DFT results

r2SCAN gives monoclinic Ag2Cu2TeO6 (space group #12) a bulk modulus of 56 GPa. r²SCAN+U+rVV10 predicts that MnF4 (space group P21/c) has a bulk modulus of 28 GPa. r2SCAN predicts that tetragonal ordered MgIn4.5Ga0.5 (space group #123) has a bulk modulus of 45 GPa. r²SCAN+rVV10 predicts that triclinic C5H5N2NaO4 (space group #2) has a bulk modulus of 22 GPa. r²SCAN+rVV10 predicts that orthorhombic Cs5SiP3 (space group #62) has a bulk modulus of 19 GPa. r2SCAN gives cubic Zr2FeCo (space group #225) a bulk modulus of 132 GPa. r2SCAN predicts that CaZrNi2 (space group P4/mmm) has a bulk modulus of 80 GPa. r2SCAN predicts that monoclinic Rb2MoO4 has a bulk modulus of 29 GPa.